Q: What does r2SCAN give for Vac_N in B1 N1 in F-43m (charge +3, atom: B with 3 N at 1.46 Å, 1.9 Å from the defect)?
A: The B Bader charge q (ground state) is 2.19 e and the change in B Bader charge relative to the perfect crystal is 0.00 e.